[GGA-PBE] Ga4Sb3Bi (P-4m2, no. 115): cell length a = 4.440 angstrom, lattice parameter c = 12.50 angstrom, mass per unit volume = 5.751 g/cm³, average nearest-neighbor distance ⟨dNN⟩ = 2.708 angstrom, shortest distance between bismuth and a neighbouring atom = 2.756 angstrom